First-principles data

VRu2Si (space group P4/mmm) was studied in PBEsol, where its minimum optical phonon frequency ω$_{min}$ at the Γ point (imaginary modes negative) equals 146.8 1/cm.